Calculated properties

PBE predicts that PbVCSn (space group P3m1) (remark: doubtful: it includes the strain energy of another functional's geometry) has an E_f of 0.39 eV atom⁻¹.